{"compound": "amorphous Ga-Zn oxide (Ga:Zn = 5:1)", "system": "Ga atom (bonded to 5 O at 1.81 to 2.11 Å), defect-free, quenched sample 8", "method": "LAK on r2SCAN geometries", "remark": "such values missed their lab check; a learned potential made the glass", "quadrupole coupling C_Q of ⁷¹Ga [MHz]": -20.2}